{"formula": "gallium arsenide", "sg": "F4̄3m, cubic", "case": "Li in an interstitial site at the Ga core of the perfect 60° dislocation, Burgers vector 1/2⟨110⟩, line along ⟨110⟩, glide plane (111), core structure: glide set, with a 5/7 ring and a single period, one defect per 16.0 Å of line", "xc": "HSE06 on r²SCAN geometries", "remark": "not checked against measurements; includes the potential of a charged line, which depends on the cell", "transition level above the bulk valence band (+1/-1, at the core) [eV]": 0.81}